hafnium diboride in P6/mmm, AlB2 prototype, fully relaxed shear in the (10-10)[-12-10] slip system / r²SCAN / d(B–B) (most elongated B–B bond, shear strain γ = 17.5%) 2.063 Å / d(B–B) (most elongated B–B bond, shear strain γ = 19.9%) 2.157 Å / d(B–B) (most elongated B–B bond, shear strain γ = 21%) 2.205 Å / d(B–B) (most elongated B–B bond, shear strain γ = 21.9%) 2.250 Å / d(B–B) (most elongated B–B bond, shear strain γ = 22.8%) 2.307 Å / d(B–B) (most elongated B–B bond, shear strain γ = 24.5%) 2.438 Å
zinc-blende gallium arsenide, Li interstitial neighboring Mg incorporated on the Ga sublattice, most favourable atomic arrangement for each defect charge / r²SCAN / relaxation volume ΔV_rel of the 0 charge state 14.8 Å³ / lowest (most negative or least positive) strain derivative of the formation energy among defect orientations, (001) biaxial tension, q = 0 -81 meV/% / (dE_f/dε_∥)_max over orientations, (001) biaxial strain, tension positive, q = 0 -68 meV/% / dE_f/dε for uniaxial stress ∥ [110] (ε > 0 in tension, q = 0, min. over orientations) -40 meV/% / maximum ∂E_form/∂ε over orientations, uniaxial tension along [110] with lateral relaxation, charge state 0 -26 meV/%
GaN(0001) with 0.75 ML Cl (three per four top-layer Ga atoms), recoil ejection of Cl from the surface, outward normal impulse on an outermost chlorine atom bound to 1 surface gallium atom, recoil energy 4.642 eV, one trajectory in a 1.05 nm² simulation cell at 0 K / r2SCAN molecular dynamics / increase in potential energy at t = 10.46 fs 0.85 eV / increase in potential energy at t = 23.32 fs 1.99 eV / increase in potential energy at t = 38.99 fs 2.88 eV / increase in potential energy at t = 55.83 fs 3.44 eV / increase in potential energy at t = 75.48 fs 3.66 eV
bixbyite indium oxide, N incorporated on the O sublattice neighboring Mo incorporated on the In sublattice, q = +1, point group C1 / HSE06 at r2SCAN's lattice / N–Mo bond length at the defect 1.757 Å
ZB indium phosphide, P vacancy neighboring C incorporated on the P sublattice, charge 0, atom: P with 4 In at 2.53 to 2.59 Å, 4.2 Å from the defect / HSE06 ΔSCF on r2SCAN geometries (remark: such values missed their lab check, which had only other elements; one k-point can split like atoms by about 0.3 eV) / P 2p BE shift vs. pristine crystal 0.16 eV
(001) face of silicon (2×1 structure, rest of the surface covered with H), band of the rock of SiH2 bonded to C and Ge (mixed with the rock of CH3 bonded to Si; one mode per cell) at the reacting site after the step SiH3CH3(g) → SiH2CH3* + H* (at the two atoms of one dimer (bare Ge and bare Ge)), cell area 2.4 nm² / rev-vdW-DF2 (remark: not checked against measurements; the product may have lower forms) / IR intensity per cell with the field normal to the surface 1.6 km/mol
(0001)-oriented α-Al2O3 with 7.3 HBr/nm² adsorbed on a previously adsorbate-free surface, reaction HBr(g) → HBr(surface, split or whole), 1.37 nm² surface cell / HSE06//r2SCAN+rVV10 (remark: not checked against measurements; a rebuilt layer, which a real surface needn't reach) / avg. reaction energy, initial coverage 5.1 nm⁻², final coverage as stated -0.17 eV
a-InGaZnO (In:Ga:Zn = 3:1:2), 18 O atoms (those within 4 Å of the defect) at an O vacancy holding two H (charge 0; as two H on metals; the missing O was bonded to 4 In; nearest metals In at 2.1 Å, In at 2.2 Å, In at 2.5 Å, In at 2.5 Å and Ga at 3.6 Å) / r²SCAN (remark: not checked against measurements; a learned potential made the glass) / initial-state contribution to the mean oxygen 1s binding-energy shift from the same atoms in the absence of the defect 0.16 eV
OH-terminated α-cristobalite SiO2(101) with 4.9 OH nm⁻² as single silanols, reaction La-O-H* + Sn(NMe2)4 → La-O-Sn(NMe2)3* + HNMe2 (next cycle's ligand exchange; following O-H* + LaCp3 → O-La(C5H5)2* + CpH and then O-La(C5H5)2* + H2O → O-La(C5H5)(OH)* + CpH and then O-La(C5H5)(OH)* + H2O → O-La(OH)2* + CpH; the grafted La is bonded to two O and two OH of the surface), 1.63 nm² supercell / HSE06-D3(BJ)//r2SCAN+rVV10 (remark: the reference surface relaxed to a lower form; the starting fragment isn't quite the equation's) / post-reaction slab LUMO (vs. vacuum, any volatile product removed) -1.32 eV
monoclinic hafnium oxide, Zr incorporated on the Hf sublattice neighboring F incorporated on the O sublattice, charge 0, spin 1/2, on the O site with 3 Hf at a mean 2.08 Å, about C1 symmetry, nucleus: Hf with 7 O at 2.03 to 2.25 Å, 3.37 Å from the atom with the most spin / HSE (remark: hardly checked against measurements for such a metal; the isotropic part lacks core polarization) / Hf-177 isotropic HFCC -5.16 MHz / ¹⁷⁷Hf anisotropic hyperfine parameter b (A∥ = a + 2b) 0.57 MHz
a-InGaZnO (In:Ga:Zn = 3:2:1), H atom (neighbours Ga at 1.69 Å (which has 4 O), In at 1.91 Å (5 O); nearest O at 2.51 and 2.60 Å) at an O vacancy with one H 6.8 Å away (charge +1; as H on metal; the missing O was bonded to 2 In, 1 Ga and 1 Zn; the metals nearest to the vacant site are Zn at 1.9 Å, In at 1.9 Å, Ga at 2.3 Å, In at 2.5 Å and In at 3.4 Å) / HSE06 on r2SCAN geometries (remark: such values missed their lab check, which had only other elements; a learned potential made the glass; includes a lasting rearrangement of the glass) / quadrupolar coupling C_Q(²H) 0.071 MHz / quadrupolar asymmetry 0.15
baddeleyite (zirconia), Y incorporated on the Zr sublattice, charge +1, spin 1, about C1 symmetry, nucleus: O with 3 Zr at 2.07 to 2.17 Å, 2.66 Å from the atom with the most spin / PBEsol on HSE06 geometries (remark: a lower, rearranged state exists) / isotropic ¹⁷O HFCC -3.46 MHz / ¹⁷O anisotropic HFCC A_aniso (A∥ = A_iso + 2A_aniso) -6.97 MHz / ¹⁷O nuclear quadrupole coupling e²Qq/h 1.06 MHz / atomic spin population (Voronoi partitioning) 0.090 electrons
ordered Mg0.25Zn0.75Se in P-43m, Pd incorporated on the Mg sublattice, atomically ordered alloy, each species in equilibrium with its pure elemental phase / rev-vdW-DF2 with HSE06 band edges (remark: not checked against measurements) / formation energy ΔEf with the Fermi level at the center of the bandgap 3.60 eV / equilibrium charge state for a mid-gap Fermi level 0.00 e
rutile titanium dioxide in P42/mnm, Mn incorporated on the Ti sublattice, charge -1, spin 2, about D2h symmetry, nucleus: O with 2 Ti at 1.89 to 1.98 Å and 1 Mn at 1.95 Å, 1.95 Å from the atom with the most spin, mean of 4 alike / HSE / ¹⁷O principal hyperfine coupling constant (smallest in magnitude) -1.86 MHz / intermediate-magnitude principal value of the ¹⁷O hyperfine tensor 2.40 MHz / principal component of A(¹⁷O) with the largest absolute value -2.54 MHz / core contribution to the ¹⁷O Fermi contact term -0.46 MHz
zirconium disilicide in Cmcm, C49 structure, axes c < a < b, in shear on (010) along [001], other stresses relaxed / GGA-PBEsol / shear force per unit deformed area at 1.4% shear strain 1.62 GPa / shear force per unit deformed area at 3.5% shear strain 4.02 GPa / shear force per unit deformed area at 7% shear strain 7.91 GPa / shear force per unit deformed area at 10.5% shear strain 11.5 GPa / shear force per unit deformed area at 14% shear strain 14.2 GPa / shear force per unit deformed area at 17.5% shear strain 15.4 GPa
c-[CCH2CH2CHCHCH2CHCH]* + O* → c-[CCH2CH2CHCCH2CHCH]* + OH* on Rh(100) / RPBE//rev-vdW-DF2 / ETS − EIS, with the reactants adsorbed separately as the initial state 1.23 eV
non-crystalline In-Zn oxide of metal composition In:Zn = 1:5, Zn atom (bonded to 3 O and 1 H; to 4 O without the defect; 1.72 Å from the defect) at an O vacancy holding two H (charge +2; as one H on metal and a hydroxyl; the missing O was bonded to 4 Zn; nearest metals Zn at 1.7 Å, Zn at 2.0 Å, Zn at 2.2 Å, Zn at 2.6 Å and In at 3.1 Å) / HSE06 on r2SCAN geometries (remark: such values missed their lab check; a learned potential made the glass; includes a lasting rearrangement of the glass) / ⁶⁷Zn NMR quadrupolar coupling parameter C_Q 18.4 MHz
F⁻ attack on the Si-N bond of SiF2-NH in the SiF2NH(SiH2NH) ring, a silicon nitride cluster model, in water, associative attack at 1 molar etchant, with 3 more water molecules included explicitly / ωB97M-V/C-PCM//B3LYP-D4 (remark: this method missed its lab check) / free energy of the product complex with respect to the isolated reactants at 25 °C -122.1 kJ/mol
the product complex of the gas-phase ligand exchange Co(acac)2 + AlH(CH3)2 → CoH(acac) + Al(acac)(CH3)2, quartet; acac: acetylacetonate / ωB97X-D3(BJ) / ΔS(298 K, 1 bar) relative to separated reactants -179.2 J/(mol K) / net charge of the first reactant fragment from Hirshfeld population analysis 0.17 e / Nα − Nβ on the first reactant fragment 2.93
a single Y adatom on Cu(111) / transition-state theory on RPBE with r2SCAN+rVV10's prefactor (remark: the same calculation in r2SCAN+rVV10 missed its lab check on barriers; only a scale, as the barrier is under 3 kT) / hopping rate per path in the easiest direction at 25 °C 8.5e+11 s⁻¹ / hopping rate per path in the easiest direction at 100 °C 9.4e+11 s⁻¹ / hopping rate per path in the easiest direction at 250 °C 1.1e+12 s⁻¹ / hopping rate per path in the easiest direction at 400 °C 1.1e+12 s⁻¹
CuCl (110) surface, ligand transfer Cl* + Hacnac → acnac* + HCl (acnac = 4-iminopent-2-en-2-olate), which hands acnac to a top Cu atom (originally bonded to 3 Cl), 1.60 nm² surface cell / r2SCAN+rVV10 (remark: not checked against measurements; the product has a lower form; the whole slab distorted, so it may not be the real surface) / reaction energy from the separated reactants to the separated products 1.38 eV
O vacancy near the interface of SiO2 on Si3N4 (model 2), within a-SiO2, 5.4 Å beyond interface 1, first shell of 2 Si / r²SCAN (remark: one site in one model; one charge is only metastable; the carrier is trapped on other atoms nearby; its rebonding leaves an atom further out short of a bond; the same calculation in HSE06 missed its lab check) / Et − Ev (+1/0), a-Si3N4 -0.74 eV
a shorted capacitor of tetragonal (P4mm) BaTiO3 (001) between Pt(001) electrodes, 17 cation planes thick, ending in TiO2, fcc Pt strained to fit the film, abrupt single-domain model, with Al in place of all the outermost cations at its top interface, polarized toward the top interface / LDA on r2SCAN+rVV10 geometries (remark: the same calculation in HSE06 missed its lab check; carriers spilled into the film in r2SCAN+rVV10, so barriers and fields reflect a pinned band edge, not the interface) / φBn at the interface where P points from the electrode into the film 0.22 eV / electron Schottky barrier height with polarization pointing toward the interface -0.25 eV / p-type SBH (polarization away from the interface) 1.54 eV / Schottky barrier for holes ΦBp (P toward the contact) 2.02 eV
ScAl in Pm-3m, vacancy-assisted Nb migration, on the Sc sublattice, in a pair with one Sc vacancy / RPBE on r2SCAN geometries (remark: not checked against measurements) / binding energy of the solute–vacancy pair (positive values mean binding) 0.17 eV